Calculated properties

scalar-relativistic CCSD(T) gives the Na + Ta system (two neutral atoms in free space) (pair energy minus the sum of the isolated-atom energies, lowest state found) (remark: not checked against measurements) an interaction energy at a separation of 0.6 Å of 633.0 eV, an interaction energy at a separation of 0.7 Å of 360.6 eV and an interaction energy at a separation of 0.8 Å of 218.4 eV.